Computed values

Ti5Al2C3 (R-3m) by DFT-r2SCAN -> N(E) within ~0.2 eV of E<sub>F</sub> 0.293 states/eV per atom
GaAg<sub>3</sub>O<sub>3</sub> (R32) by MS2 -> N(E) within ~0.2 eV of E<sub>F</sub> 0.513 states/eV per atom
ordered Si<sub>1.5</sub>Ge<sub>0.5</sub>C (I-4m2), +1.6% [110] uniaxial strain by PBEsol+D3 -> N(E) within ~0.2 eV of E<sub>F</sub> 0.197 states/eV per atom, total energy per atom referenced to zero strain 1.631 meV per atom, uniaxial stress σ (positive in tension) 2.970 GPa
ordered RuCl2.5Br0.5 (Amm2), (001)-plane biaxial strain: -1.5% by PBE+D3(BJ) -> N(E) within ~0.2 eV of E<sub>F</sub> 0.680 states/eV per atom, average in-plane normal stress (+ tensile, − compressive) -1.210 GPa
Nb<sub>2</sub>Si<sub>3</sub>C<sub>5</sub> (R3m), -2% [0001] uniaxial strain by DFT-PBEsol -> N(E) within ~0.2 eV of E<sub>F</sub> 0.332 states/eV per atom, total energy per atom referenced to zero strain 4.836 meV per atom, uniaxial stress σ (positive in tension) -6.496 GPa
Ni<sub>2</sub>Mn (P-3m1) by DFT-r2SCAN -> N(E) within ~0.2 eV of E<sub>F</sub> 1.654 states/eV per atom, mean Fermi speed 2.623 10⁵ m/s
L12 Ni3Ge (Pm-3m) by DFT-PBEsol (remark: doubtful) -> N(E) within ~0.2 eV of E<sub>F</sub> 0.500 states/eV per atom
PbSrHfNbO6 (F-43m), -0.5% biaxial strain in the (001) plane by DFT-PBEsol -> N(E) within ~0.2 eV of E<sub>F</sub> 0.332 states/eV per atom, total energy per atom referenced to zero strain 0.986 meV per atom, average in-plane normal stress (+ tensile, − compressive) -2.091 GPa
Sn2Pb3Si3 (P3m1) by DFT (LDA) -> N(E) within ~0.2 eV of E<sub>F</sub> 0.148 states/eV per atom
CaTi2Pb2 (P4/nmm), at 8 GPa by DFT-PBE -> N(E) within ~0.2 eV of E<sub>F</sub> 1.522 states/eV per atom
Hf<sub>4</sub>CN<sub>3</sub> (Cmmm), (100) plane strained biaxially by +3%, remaining dimensions unchanged by DFT-PBEsol -> N(E) within ~0.2 eV of E<sub>F</sub> 0.266 states/eV per atom, total energy per atom referenced to zero strain 40.54 meV per atom, average in-plane normal stress (+ tensile, − compressive) 17.57 GPa
Ni2Ge (P63/mmc) by DFT-PBE -> N(E) within ~0.2 eV of E<sub>F</sub> 0.627 states/eV per atom
Bi<sub>2</sub>CuLiS<sub>6</sub> (R3), ε<sub>biax</sub> = +1.2% in the (0001) plane by DFT-PBE -> N(E) within ~0.2 eV of E<sub>F</sub> 0.826 states/eV per atom, total energy per atom referenced to zero strain 1.320 meV per atom, average in-plane normal stress (+ tensile, − compressive) 0.710 GPa
Ga<sub>3</sub>CuCo (P3m1), constrained to the CoCuAl<sub>3</sub> lattice by DFT-PBE -> N(E) within ~0.2 eV of E<sub>F</sub> 0.294 states/eV per atom, free-carrier plasma energy averaged over all directions 4.666 eV, ω<sub>p</sub> (basal plane) 5.110 eV, c-axis Drude plasma frequency 3.618 eV, product of resistivity and electron mean free path, averaged over directions 15.51 10⁻¹⁶ Ω m², in-plane ρλ product 13.05 10⁻¹⁶ Ω m²
1T-titanium(IV) selenide, ε<sub>biax</sub> = +1.5% in the (0001) plane by PBE+D3(BJ) -> N(E) within ~0.2 eV of E<sub>F</sub> 0.304 states/eV per atom, mean Fermi speed 3.849 10⁵ m/s, total energy per atom referenced to zero strain 3.356 meV per atom, average in-plane normal stress (+ tensile, − compressive) 1.943 GPa
Au<sub>2</sub>PtMn<sub>3</sub>Sb<sub>3</sub> (P3m1) by DFT (LDA) -> N(E) within ~0.2 eV of E<sub>F</sub> 0.345 states/eV per atom, spin polarization P close to the Fermi level -5.51 %, largest atomic spin magnetic moment 4.310 μB
Co2FeAl (Cmmm) by DFT (LDA) (remark: doubtful) -> N(E) within ~0.2 eV of E<sub>F</sub> 0.309 states/eV per atom, spin polarization P close to the Fermi level 34.46 %
Ru<sub>2</sub>BaSrO<sub>6</sub> (Fm-3m) by DFT-PBE -> N(E) within ~0.2 eV of E<sub>F</sub> 0.493 states/eV per atom, spin polarization P close to the Fermi level 1.69 %, largest atomic spin magnetic moment 0.963 μB
TiTa2Si6 (C222), -3% uniaxial strain along [010] by PW91 -> N(E) within ~0.2 eV of E<sub>F</sub> 0.236 states/eV per atom
In<sub>3</sub>La (Pm-3m) by SCAN -> N(E) within ~0.2 eV of E<sub>F</sub> 0.484 states/eV per atom
vanadium aluminium carbide MAX phase, P = 3 GPa by DFT-r2SCAN -> N(E) within ~0.2 eV of E<sub>F</sub> 0.521 states/eV per atom
B2 MgAu (Pm-3m) by PW91 -> N(E) within ~0.2 eV of E<sub>F</sub> 0.289 states/eV per atom, mean Fermi speed 13.38 10⁵ m/s
MoTa<sub>2</sub> (P-3m1), constrained to the W<sub>2</sub>Mo lattice by DFT-PBE -> N(E) within ~0.2 eV of E<sub>F</sub> 0.853 states/eV per atom, mean Fermi speed 4.873 10⁵ m/s
WNbS<sub>2</sub>Se<sub>2</sub> (P-6m2), under uniaxial strain of +3% in the [11-20] direction, other dimensions fixed by PBE+D3(BJ) -> N(E) within ~0.2 eV of E<sub>F</sub> 0.458 states/eV per atom, total energy per atom referenced to zero strain 8.890 meV per atom, uniaxial stress σ (positive in tension) 5.097 GPa
hexagonal hafnium diboride, ε<sub>biax</sub> = +2.4% in the (0001) plane by LDA (VWN)+SOC -> N(E) within ~0.2 eV of E<sub>F</sub> 0.108 states/eV per atom
NbHfS<sub>4</sub>, 2D sheet by DFT-PBE -> N(E) within ~0.2 eV of E<sub>F</sub> 0.380 states/eV per atom
zincblende gallium bismide (F-43m), -0.8% [001] uniaxial strain by DFT-PBEsol (remark: doubtful: the k-mesh, or the interpolation on it, may be too coarse) -> N(E) within ~0.2 eV of E<sub>F</sub> 0.109 states/eV per atom
MoK<sub>2</sub>Cl<sub>3</sub>Br<sub>3</sub> (R3m) by DFT (LDA) -> N(E) within ~0.2 eV of E<sub>F</sub> 0.605 states/eV per atom, spin polarization P close to the Fermi level 99.99 %, largest atomic spin magnetic moment 1.629 μB
tetragonal titanium dihydride by DFT-r2SCAN -> N(E) within ~0.2 eV of E<sub>F</sub> 0.346 states/eV per atom, mean Fermi speed 2.524 10⁵ m/s
AlZr<sub>3</sub>Ta<sub>2</sub> (R32) by PW91 -> N(E) within ~0.2 eV of E<sub>F</sub> 1.073 states/eV per atom
LiIrGa2 (Fm-3m), +1.5% biaxial strain in the (001) plane by BLYP -> N(E) within ~0.2 eV of E<sub>F</sub> 0.440 states/eV per atom, mean Fermi speed 7.158 10⁵ m/s, total energy per atom referenced to zero strain 1.340 meV per atom, average in-plane normal stress (+ tensile, − compressive) 0.901 GPa
zirconium mononitride (P6<sub>3</sub>/mmc) by DFT-PBE -> N(E) within ~0.2 eV of E<sub>F</sub> 0.265 states/eV per atom